Calculated properties

Crystal, System, Functional, Remark, net spin moment of the cell at charge -3 [μ_B], "d(C–C), shortest across the vacancy in the -3 charge state [Å]", "Highest Hirshfeld atomic spin density, on C, q = -3 [μ_B]"
silicon vacancy near the interface of SiO2 with the two polar faces of 4H-SiC in model 4, "C-coordinated site (CN = 4) in 4H-SiC, d = 1.3 Å from interface 2, (000-1) C face in contact with SiO2", HSE, one site in one model, 1, 3.33, 0.56